{"compound": "interstitial H at the coincidence interface of B20 CoSi(001) with Ti(0001)", "system": "one solute atom per 1.15 nm², matched at 6:15 surface cells, rotated by 0°, Ti strained by 3.4% and -0.5%", "method": "r2SCAN", "remark": "not checked against measurements; an idealized interface, with no sites tried inside the Ti; the partner has distorted; the host has moments that may be an artifact; the interface was relaxed in a higher electronic state; the conductor would break within itself first", "free-surface segregation energy from an interstitial site in bulk CoSi (negative if bound) (solute on the Ti fracture surface) [eV]": -2.13}